Calculations on ordered Ta0.25Nb0.75S2 (Immm) with GGA-PBEsol (remark: doubtful: the cell and its end members may not have kept one structure) yield a ΔH_mix relative to NbS2 (P42/mnm) and TaS2 (P42/mnm) of -2.437 meV per atom.